At the DFT (r2SCAN) level, CdS (cadmium(II) sulfide) (F4̄3m) (under uniaxial tension along [110], all other stress components relaxed) shows a distance between the Cd-S neighbours that the load stretches most (at 0% tensile strain) of 2.544 Å, a distance between the Cd-S neighbours that the load stretches most (at 1% tensile strain) of 2.548 Å, a distance between the Cd-S neighbours that the load stretches most (at 2.5% tensile strain) of 2.553 Å, a distance between the Cd-S neighbours that the load stretches most (at 5% tensile strain) of 2.564 Å, a distance between the Cd-S neighbours that the load stretches most (at 7.5% tensile strain) of 2.577 Å and a distance between the Cd-S neighbours that the load stretches most (at 10% tensile strain) of 2.592 Å.